DFT results

1. Cs₂PtF₆ (cesium hexafluoroplatinate(IV)) (P-3m1, trigonal), (10-10) surface, 10.7 Å film: HSE06 calculated E_gap 4.9 eV
2. Pt₂B (Pnnm, orthorhombic): r2SCAN calculated E_gap 0.0 eV
3. MgZn₂Te₃ (110) surface (C222₁, orthorhombic), 5.9 Å film: PBEsol calculated E_gap 2.1 eV
4. MgHgTe2 (I-42d), (110) surface, 6.8 Å film: PBEsol calculated E_gap 1.5 eV
5. BaPtTe (P63/mmc), (11-20) surface, 6.9 Å film: PBEsol calculated E_gap 0.5 eV
6. Cs₂TlCl₅ (100) surface (I4mm, tetragonal), 7.7 Å film: PBEsol calculated E_gap 2.6 eV
7. HfWO₄ (110) surface (I4₁md, tetragonal), 4.8 Å film: r2SCAN+D3(BJ)-ATM calculated E_gap 0.3 eV
8. Ag₂CdSiSeTe₃ (010) surface (Cm, monoclinic), 17.5 Å film: HISS+SOC calculated E_gap 1.6 eV
9. Ti₃TaC₃ (Cmcm, orthorhombic): rev-vdW-DF2 calculated E_gap 0.0 eV
10. InGa₄AlAs₃N₃ (P1, triclinic): r2SCANh calculated E_gap 0.7 eV
11. Ca₂MgMoO₆ (Fm-3m, cubic): LDA calculated E_gap 1.9 eV
12. CaH₄O₂Cl₂ (C2/m, monoclinic): r2SCAN0 calculated E_gap 8.1 eV